Computed values

PBE+D3(BJ) gives WMoS2Se2 (P3m1, trigonal) ((0001)-plane biaxial strain: +0.75%) a strain along the (0001) plane normal of -0.269 %.
DFT (PBE) gives Zn2SnGeO6 (R3, rhombohedral) ((0001)-plane biaxial strain: +2%) a strain along the (0001) plane normal of -1.380 %.
DFT (PBEsol) predicts that HfZr2Ti2N5 (R3m, rhombohedral) ((0001)-plane biaxial strain: +1.6%) has a strain along the (0001) plane normal of -1.280 %.
DFT (PBEsol) gives Co2PdNi3 (P3m1, trigonal) ((0001)-plane biaxial strain: -3%) a strain along the (0001) plane normal of 1.921 %.
DFT (PBEsol) gives YFe3 (R-3m) (-2% biaxial strain in the (0001) plane) a strain along the (0001) plane normal of 1.522 %.
DFT (r2SCAN) gives ordered Cd0.5Zn0.5Te (P3m1, trigonal) ((0001)-plane biaxial strain: +2%) a strain along the (0001) plane normal of -1.181 %.
PBE+D3(BJ) gives TaWSe2Te2 (P-6m2, hexagonal) ((0001)-plane biaxial strain: -0.75%) a strain along the (0001) plane normal of 0.550 %.
DFT (PBE) gives SnSi3Ge4 (R3m) (-1.5% biaxial strain in the (0001) plane) a strain along the (0001) plane normal of 0.664 %.
DFT (PBEsol) predicts that phenacite-type germanium(IV) nitride ((0001)-plane biaxial strain: +1.5%) has a strain along the (0001) plane normal of -0.683 %.
DFT (PBEsol) gives zinc telluride (P6422, hexagonal) ((0001)-plane biaxial strain: +1.5%) a strain along the (0001) plane normal of -1.289 %.
DFT (PBE) gives MgCd3Zn4O8 (P3m1, trigonal) ((0001)-plane biaxial strain: +0.75%) a strain along the (0001) plane normal of -0.672 %.
PBE+D3(BJ) predicts that ordered WSe1.25Te0.75 (P3m1, trigonal) ((0001)-plane biaxial strain: +1.5%) has a strain along the (0001) plane normal of -0.662 %.
DFT (LDA) gives Mn2ZrTiO6 (R3) (-1.5% biaxial strain in the (0001) plane) a strain along the (0001) plane normal of 1.581 %.
DFT (PBEsol) predicts that ordered Ga0.75Al0.25As (P3m1, trigonal) ((0001)-plane biaxial strain: +0.5%) has a strain along the (0001) plane normal of -0.217 %.
DFT (PBEsol) gives Nb3RuN4 (P3m1) (+0.75% biaxial strain in the (0001) plane) a strain along the (0001) plane normal of -0.822 %.
DFT (r2SCAN) predicts that CaCu5-type SrCu5 ((0001)-plane biaxial strain: +3%) has a strain along the (0001) plane normal of -2.552 %.
DFT (PBE) gives AgZn3 (P-6m2, hexagonal) ((0001)-plane biaxial strain: +2.4%) (remark: doubtful) a strain along the (0001) plane normal of -1.632 %.
DFT (PBE) predicts that Ga2AlN2P (P3m1) (-1.5% biaxial strain in the (0001) plane) has a strain along the (0001) plane normal of 0.868 %.
DFT (PBE) gives trigonal platinum dibismuthide (P31m, trigonal) ((0001)-plane biaxial strain: -2%) a strain along the (0001) plane normal of 2.637 %.
DFT (PBEsol) predicts that Pt2Si (P-62m) (+1.2% biaxial strain in the (0001) plane) has a strain along the (0001) plane normal of -1.911 %.
DFT (PBE) predicts that LaNdO3 (P3m1) (+0.5% biaxial strain in the (0001) plane) has a strain along the (0001) plane normal of -0.569 %.
DFT (LDA) gives Pb3S2Se (P-3m1) (-1.6% biaxial strain in the (0001) plane) a strain along the (0001) plane normal of 1.824 %.
DFT (PBE) gives Sc2H3P3O9 (P63/m, hexagonal) ((0001)-plane biaxial strain: -0.75%) a strain along the (0001) plane normal of 0.161 %.
DFT (PBEsol) predicts that ScAl3O6 (R3, rhombohedral) ((0001)-plane biaxial strain: -1%) has a strain along the (0001) plane normal of 0.677 %.